Crystal & Space group & System & Functional & Result \\
\hline
MgVO$_{3}$ & Cmcm & under uniaxial strain of -3% in the [001] direction & hybrid DFT (HSE06) & calculated bandgap energy 4.13 eV \\
Cd$_{6}$SSe$_{4}$Te & P3m1 & - & Stillinger-Weber (force field) & volume 28.1 Å³ per atom \\